Calculated properties

According to r²SCAN with HSE06 band edges, a substitutional B impurity at the Si site (B(Si)) in beta-Si₃N₄ (space group No. 176) (remark: this method missed its lab check) has a most positive stable charge state of 0.00 e and a lowest stable charge state of -1 e.
At the CCSD(T)//ωB97X-D3(BJ) level, the gas-phase reaction between MoOF₄ and NH₃ yielding the addition product Mo(NH₂)(OH)F₄ (remark: not checked against measurements) shows an enthalpy of reaction at 298 K of 69.3 kJ mol⁻¹.
According to r²SCAN+rVV10, the band of the bend of OH bonded to Si (mixed with the Si-O stretch of OH bonded to Si; the lower in wavenumber of 2 such; one mode per cell) at the reacting site before the step O-H* + Mo(NtBu)2(NMe2)2 → O-Mo(NtBu)2(NMe2)* + HNMe2 on (101)-oriented alpha-cristobalite SiO₂ with 4.9 Q3 Si-OH surface sites per nm² (cell area 1.6 nm²) (remark: not checked against measurements) has an infrared band strength per cell for out-of-plane polarisation of 0.0 km/mol.
According to r²SCAN with spin–orbit coupling, C15 ScIr2 (space group Fd-3m) (r2SCAN structure) (remark: the lattice has imaginary phonons at 295 K in one or more functionals) has a ballistic-limit conductance per cross-sectional area, current crossing the (001) plane of 0.291 ×10¹⁵ S/m², a ballistic-limit conductance per cross-sectional area, current crossing the (110) plane of 0.287 ×10¹⁵ S/m² and a ballistic-limit conductance per cross-sectional area, current crossing the (111) plane of 0.287 ×10¹⁵ S/m².
According to PBEsol + Boltzmann transport with a constant mean free path, C14 YOs2 (space group P63/mmc) (r2SCAN structure) (remark: the same calculation in r2SCAN missed its lab check) has an apparent carrier conc. n_Hall at 295 K (from magnitude of avg. RH) of 4.43 ×10²² cm⁻³ and a Hall mobility at 295 K divided by the mean free path in nm of 1.38 cm² V⁻¹ s⁻¹.
At the ωB97M-V/SMD//B3LYP-D4 level, the aqueous oxidation of the Si-H bond of Si(OSiH3)(SiH3)2-H (a cluster model of silicon's native oxide) by HO2⁻ (reactants plus 3 explicit H2O, etchant conc. 1 M, multistep oxidative route) (remark: this method missed its lab check) shows a Gibbs free energy of the reactant complex relative to the separated reactants at 25 °C of 21.2 kJ mol⁻¹, a Gibbs free energy of the intermediate (adduct) relative to the separated reactants at 25 °C of -6.9 kJ mol⁻¹ and a Gibbs free energy of the product complex relative to the separated reactants at 25 °C of -447.2 kJ mol⁻¹.
At the PBEsol on r²SCAN geometries level, vacancy-mediated Si diffusion in trigonal Ta₂N (space group No. 162) (substitutional on the Ta site, paired with V_Ta) (remark: the same calculation in r2SCAN missed its lab check) shows an activation energy of diffusion at a fixed vacancy concentration of 2.54 eV.
At the r²SCAN+rVV10 level, a vacuum-separated Hf₀.₅Zr₀.₅O₂ (101) slab containing 10 cation planes and constructed from the tetragonal structure (space group P42/nmc) (hkl relative to a 3.6 Å × 3.6 Å × 5.2 Å cell, alternating Hf and Zr cation planes, unpassivated) (remark: not checked against measurements) shows an average bond length d_avg in cation layer 1 from the surface (mean of both sides of the slab) of 2.159 Å, an average bond length d_avg in cation layer 2 from the surface (mean of both sides of the slab) of 2.155 Å, an average bond length d_avg in cation layer 3 from the surface (mean of both sides of the slab) of 2.154 Å, an average bond length d_avg in cation layer 4 from the surface (mean of both sides of the slab) of 2.151 Å and an average bond length d_avg in cation layer 5 from the surface (mean of both sides of the slab) of 2.150 Å.
According to r²SCAN+rVV10, Gd substituting for Ga at the 180° domain wall on (10-10) in wurtzite GaN (IDB*-type inversion domain wall (zigzag), defect in the 0 charge state, areal defect density 1/99 Å⁻²) (remark: not checked against measurements) has an E_bind (defect–wall, positive when attractive) of 0.126 eV and an abs(E_domain 1 − E_domain 2) of the defect of 0.000 eV.
At the ωB97X-D3(BJ) level, gaseous O2CH⁺ (singlet, rearranged, cation of: the neutral radical of the formato ligand) shows a lowest O Hirshfeld atomic charge of 0.04 e and a Hirshfeld charge of the most positive oxygen atom of 0.06 e.
According to rev-vdW-DF2, solid Zn2(C7H12NS2)4 (C7H12NS2 has SMILES S=C([S-])N1CCCCCC1) (molecular crystal, space group P21/c, 2 formula units per primitive cell) has a mean distance between bonded zinc and sulfur atoms of 2.379 Å, a shortest intermolecular sulfur–hydrogen contact distance of 2.69 Å, a shortest H···H contact between neighboring molecules of 2.11 Å, a shortest intermolecular carbon–hydrogen contact distance of 2.73 Å and a shortest intermolecular zinc–carbon contact distance of 4.12 Å.
According to PBE0-D3(BJ)//ωB97X-D3(BJ), the gas-phase dissociative electron attachment e⁻ + AlHMeCl → AlMeCl⁻ + H (remark: not checked against measurements) has a thermodynamic threshold energy at 0 K of 1.95 eV.
At the PBE0-D3(BJ) level, the gas-phase reaction Rh(allyl)(cod) → Rh(cod) + allyl (cod: 1,5-cyclooctadiene) shows a shortest Rh–C bond distance to the departing ligand in the reactant of 2.144 Å, a longest Rh-C(leaving ligand) distance in the reactant geometry of 2.163 Å, a Σ(Wiberg-Mayer bond orders) to the leaving ligand of 1.18, a Σq_Bader over the atoms of the leaving ligand, reactant state of -0.26 e and an unrelaxed electronic dissociation energy of 361 kJ mol⁻¹.
At the r2SCAN level, Cu self-diffusion along the coincidence interface of Cu(111) with Si-terminated 3C-SiC(111) (13:9 coincidence cell, rotation angle 13.9°, SiC strained by -1.4% and -1.4%) (remark: this method missed its lab check; an idealized interface) shows a total activation energy for diffusion along [-101] of 1.60 eV, a total activation energy for diffusion along [1-21] of 1.60 eV and a minimum activation energy over directions, referenced to bulk diffusion of -0.36 eV.
According to PBE0-D3(BJ)/SMD//B3LYP-D4 with no outer waters and a literature proton hydration energy, the aqueous equilibrium [ZrCl(OH)(H2O)6]²⁺ + Cl⁻ + H⁺ ⇌ [ZrCl2(H2O)6]²⁺ + H2O (remark: not checked against measurements, and ωB97M-V/SMD's mean absolute error on binding constants is 8.1 log units) has a log K value for the reaction at 25 °C of 3.3.
At the harmonic transition-state theory on RPBE//rev-vdW-DF2 level, the reaction CI* → C* + I* on Ru(0001) (remark: no saddle was found on the path) shows a log10 k_fwd (s⁻¹) at 200 °C of 13.0, a log10 k_fwd (s⁻¹) at 300 °C of 13.0, a log10 k_fwd (s⁻¹) at 400 °C of 13.1 and a log10 kb (s⁻¹ per site, unit coverages) at 300 °C of -1.3.
At the DD-RSH-CAM level, an interstitial Si atom (Siᵢ) in monoclinic ordered Sc₀.₁₂₅Al₀.₈₇₅N (space group No. 8) (ordered alloy) (remark: a lower state may be missing; the guest may have taken a host atom's site; a charge may not be stable; this method missed its lab check) shows an E(4+/3+) - E_VBM of 3.01 eV, an E_CBM - E(4+/3+) of 3.00 eV, an E(3+/2+) - E_VBM of 3.08 eV and an E_CBM - E(3+/2+) of 2.93 eV.
At the ωB97X-D3(BJ) level, the gas-phase reaction between WO₂Cl₂ and H₂O yielding the addition product WO(OH)₂Cl₂ shows a q_Hirshfeld(W) in the first reactant of 0.78 e, a H–O interatomic distance for the bond undergoing reaction in the second reactant of 0.96 Å and a H–O Mayer bond order in the second reactant (reacting bond) of 1.00.
At the LAK on r²SCAN geometries level, a Ga atom (bonded to 5 O; 3.57 Å from the defect) at an O vacancy (charge 0; the missing O was bonded to 3 Ga; nearest metals Ga at 1.5 Å, Ga at 1.7 Å, Ga at 2.2 Å, Ga at 3.3 Å and Ga at 3.5 Å) in amorphous Ga2O3 (remark: such values missed their lab check; a learned potential made the glass) shows a ⁷¹Ga NMR quadrupolar coupling parameter C_Q of 8.2 MHz.
At the r²SCAN-D4//PBE0-D3(BJ) level, the gas-phase reaction As(NiPr2)3 → As(NHiPr)(NiPr2)2 + propene (remark: not checked against measurements) shows an enthalpy of activation at 298 K (one step) of 247.9 kJ mol⁻¹.
At the rev-vdW-DF2 level, CH₂CH_ad → C₂H₂_ad + H_ad on IrSi (011) (Si-terminated, axes b < a < c) (remark: this method missed its lab check) shows an activation barrier relative to the adsorbed reactant of 1.05 eV.
At the PBEsol level, vacant O site in a stack of (010)-oriented monoclinic HfO₂ between TiN(001) contacts with 7.5×10¹⁴ more O atoms per cm² (N = 9.4×10¹³ cm⁻², 2.1 Å from the electrode's outermost plane at interface 2, site with 2 Hf and 1 Ti bonds) (remark: one site in one model; includes a wider rearrangement of the stack; not checked against measurements) shows an E_f at the electrode's EF (O₂ molecule reference) of 2.42 eV, a ΔE_scav for this O taking an inner N site of the electrode, with the N displaced towards or into the interface, negative if favorable of 1.58 eV, an O scavenging energy with this site's O substituting at an already empty N site in the electrode (negative = energy gain) of -2.36 eV and an interface segregation energy of O from this site, nearer interface (negative if favourable) of 0.06 eV.
At the r²SCAN+rVV10 level, the Cu(111)/wz-Al₀.₈₆Sc₀.₁₄N(0001)/Cu(111) heterostructure under short-circuit conditions (8 cation layers, ordered zigzag chains of the minority cation, mismatch taken up by straining the fcc Cu, abrupt interfaces, no domain walls) (remark: not checked against measurements) shows a polarization along the film normal for the mid-film geometry at zero electric field, with respect to the layered hexagonal structure of 122.5 μC/cm², an electric displacement field at the center of the film of 122.3 μC/cm², a mid-film strain along the film normal, referenced to bulk with identical in-plane lattice constants of 0.0 % and a mean out-of-plane polar cation–anion displacement δz in the bulk crystal of 0.56 Å.
At the rev-vdW-DF2 level, gaseous IrC5H3N2O2, the monomer of Ir2(C3H3N2)2(CO)4 (C3H3N2 has SMILES c1cn[n-]c1) (from the crystal with space group Pnma, 4 formula units per primitive cell, hypothetical packing copied from the Rh analogue) shows a dipole moment of 3.49 D.
According to r²SCAN+rVV10, AbC AcB-stacked antiparallel bilayer HfS₂ (stacking sequence read from the bottom up, capital letters denote anions) has a perpendicular distance between facing atomic planes of neighbouring layers of 3.093 Å, a wavenumber of the rigid-layer shear mode of 13.4 cm^-1 and a rigid-layer breathing mode frequency of 30.7 cm^-1.
According to r²SCAN with HSE06 band edges, an interstitial C atom (Cᵢ) in monoclinic YAl₃N₄ (space group No. 8) (chemically ordered alloy, elemental reservoirs (Δμi = 0 for all species)) (remark: a lower state may be missing; not checked against measurements) has a defect formation energy at mid-gap of 2.60 eV and a stable charge state q at midgap EF of 1 e.
At the ωB97X-D3(BJ) level, gaseous MoO2(SiH2I)I (remark: a species has a lower, rearranged form) shows a dipole moment of 5.11 D.
At the RPBE//rev-vdW-DF2 level, the reaction SiHOCH(CH2N(CH3)2)(CH3)* → SiOCH(CH2N(CH3)2)(CH3)* + H* on Si-terminated NiSi2(111) (remark: not checked against measurements) shows a ΔE_rxn (species adsorbed separately) of -0.01 eV.
At the PBEsol level, wurtzite-type GaN with scandium substituted on 8.33% of the cation sites (relaxed lattice parameters and positions (zero stress), one Ga₄₄Sc₄N₄₈ SQS, no configurational averaging) (remark: not checked against measurements) shows an electromechanical coupling coefficient k_t² of 2.5 %.
According to r2SCAN, an In atom (with a share of the trapped electrons; neighbours O at 2.10, 2.14, 2.20 and 2.43 Å; nearest metal Zn at 2.76 Å; 3.35 Å from the defect) at an O vacancy holding one H (charge -1; as H on metal; the missing O was bonded to 1 In, 1 Ga and 2 Zn; nearest metals Zn at 1.9 Å, Zn at 1.9 Å, In at 2.5 Å, Ga at 2.9 Å and In at 3.4 Å) in a-In–Ga–Zn–O with cation ratio In:Ga:Zn = 1:1:2 (remark: a learned potential made the glass; it may ionize in a larger cell; metals trap two of the electrons, and in HSE06 such forms are almost never as stable as charge +1; includes a lasting rearrangement of the glass) has a ns(defect) − ns(no defect) within the same atom's sphere of 0.17.
According to ωB97M-V//ωB97X-D3(BJ), the gas-phase electron-impact dissociative ionization AgH + e⁻ → Ag⁺ + H + 2e⁻ (remark: not checked against measurements) has a thermodynamic threshold energy at 0 K of 9.64 eV.
At the LDA on r²SCAN+rVV10 geometries level, a freestanding ZrO₂ membrane with (001) faces and 6 cation layers, derived from the antipolar orthorhombic Pbca polymorph (top and bottom surfaces each with 5 H₂O added per 53 Å², Miller indices of the 10.1 × 5.3 × 5.1 Å cell) (remark: the same calculation in r2SCAN+rVV10 missed its lab check) shows a surface energy σ (mean of both faces, relative to the crystal and free H2O at 0 K) of -0.88 J m-2 and a ΔE_ads per H₂O vs. the bare slab (exothermic if negative) of -1.859 eV.